Simulation summary

When the reaction N-H* + SiH(NMe2)3 → N-SiH(NMe2)2* + HNMe2 (first ligand exchange) on AlN(10-10) with NH2 on every surface Al and H on every surface N, one per atom (cell cross-section 0.93 nm² parallel to the surface) is calculated with ωB97M-V//r2SCAN+rVV10 (remark: not checked against measurements; other bonds change too), the reaction energy from separated reactants to separated products is -0.38 eV, the E_rxn with the gaseous product still adsorbed, relative to the separated reactants is -0.84 eV and the ΔE_des of the gaseous product is 0.45 eV.
We ran PBE0-D3(BJ)//ωB97X-D3(BJ) on the gas-phase dissociation SiBr(NMe2)2 → Si(NMe2)2 + Br (remark: not checked against measurements) and found that its bond dissociation energy at 0 K is 2.41 eV.
When a Zn–Ni defect pair (Zn_Si–Ni_i) in Si (M_tot = 2 μ_B at q = 0, M_tot = 1 μ_B at q = -1) is calculated with HISS (remark: the spin is unsure; such values missed their lab check), the classical (Franck-Condon) emission energy for radiative electron capture at charge 0 is 0.60 eV, the vertical electron photoionization energy of the defect in charge state -1 is 0.86 eV, the Eem^vert (h⁺ capture, initial q = -1) is 0.56 eV and the vertical optical transition energy for hole ionization at q = 0 is 0.82 eV.
We ran optB88-vdW//rev-vdW-DF2 on I atom transfer from adsorbed AlF2I to the Al-terminated Al3Ta(110) surface, leaving AlF2* (remark: the same calculation in rev-vdW-DF2 missed its lab check) and found that its forward activation barrier from the adsorbed reactant is 0.59 eV and its transition-state energy relative to the gas-phase reactant is -1.95 eV.
When polar orthorhombic (Pca21) HfO2 with Sr on 3.12% of the cation sites and compensating vacancies on 1.56% of the O sites ((111) film at +2% biaxial strain, one quasi-random Hf31SrO63 cell) is calculated with r2SCAN+rVV10 (remark: not checked against measurements), the unit-cell edge length a is 5.290 angstrom, the b-axis length is 5.065 angstrom and the lattice constant c is 5.099 angstrom.
We ran RPBE//rev-vdW-DF2 on the reaction Ru(CO)* → Ru* + CO* on Ru(0001) precovered with 9.8 CO per nm² (1.02 nm² of surface per periodic cell) (remark: an adsorbed state may be short-lived; only an estimate, as no saddle converged) and found that its forward activation barrier from the adsorbed reactant is 0.22 eV.
We ran r2SCAN+rVV10 on the etch reaction HfF4(s) + 3 Hhfac(g) → HfF(hfac)3(g) + 3 HF(g) of HfF4 (bulk) [C2/c] and found that its overall reaction energy, normalized per atom removed is 2.12 eV.
We ran r2SCAN+rVV10 on wurtzite Al0.67Sc0.33N with 16.7% B on the cation sublattice (unstressed single-domain crystal, disorder represented by a single Al24Sc16B8N48 quasirandom cell) (remark: not checked against measurements) and found that its C11 is 292 GPa, its C12 is 154 GPa, its C13 is 125 GPa, its C33 is 205 GPa and its C44 is 97 GPa.
When surface-bound Ir(CH3C(O)CC(CH3)O)(CO)2 on iridium (111) is calculated with rev-vdW-DF2, the shortest adsorbate-surface Ir-Ir bond length is 2.56 angstrom, the shortest C–Ir bond length between adsorbate and surface is 1.99 angstrom, the shortest O–Ir bond length between adsorbate and surface is 2.08 angstrom, the longest intra-adsorbate C-C bond length is 1.52 angstrom, the adsorbate Ir–O bond length is 1.99 angstrom and the maximum C-O bond length within the adsorbate is 1.38 angstrom.
We ran HSE06 on Rh in an interstitial position in m-HfO2 (M_tot = 0 μ_B at q = +1, M_tot = 1 μ_B at q = 0) (remark: one charge is never the lowest (negative U); a lower electronic state was found; such energies were too low in their lab check) and found that its vertical electron photoionization energy of the defect in charge state 0 is 2.92 eV.
We ran DD-RSH-CAM on a substitutional H impurity at the F site in rhombohedral YOF [R-3m] (remark: the host's gap may be too wide) and found that its (0/2+) transition level above the valence band is 4.50 eV and its (0/2+) transition level below the conduction band is 4.02 eV.
We ran r2SCAN on diffusion of the interstitial C along the (112)[1-10] symmetric tilt grain boundary in C11b WSi2 (remark: not checked against measurements) and found that its ΔE_seg (reference: same defect in bulk WSi2, negative = segregation favored) is -2.29 eV.